First-principles data

## BPSG (Si28B6P4O75 model, Si:B:P = 14:3:2), reaction B-O + HBr → B-Br + H-O of one molecule with one B-O bond, one representative 1.38 Å B–O bond in a 142° B–O–P linkage, with 3 O ligands on the attacked B and 1 B and 1 P on the leaving O
r2SCAN+rVV10 results
remark: not checked against measurements; the glass is a bond-switching model
energy of the pre-reaction complex relative to the gas-phase molecule and the bare glass: -0.03 eV

## Ge(100)-(2×1) slab with one OH at the same end of every dimer in a row and one H at the opposite end, F atom (in F2N; bonded to N; one of 2 alike) of reacted NF3 (split into F2N (on Ge) and F (on Ge)), θ = 0.78 nm⁻²
PBEsol ΔSCF on r2SCAN+rVV10 geometries results
remark: not checked against measurements; other products may be lower; less sure, as electrons probably drifted into a level that the hole pulls down
F 1s BE shift (reference: F attached to N in NF3 vapor): -3.99 eV